First-principles data

ωB97M-V//r2SCAN+rVV10 predicts that (2,4-dimethylpentadienyl)(ethylcyclopentadienyl)ruthenium adsorbed on a full inhibitor layer of acetic acid (bound by AcOH + OH* → C2H3O2* + H2O; 0.7 per nm²) on methylated a-SiO2 (SiOCH model) with 2.8 Si-CH3 and 1.4 OH per nm² (1.45 nm² supercell) (remark: not checked against measurements; one patch of a glass that a learned potential made; the slab may have a lower form) has an energy of molecular adsorption, with negative values meaning bound of -0.77 eV.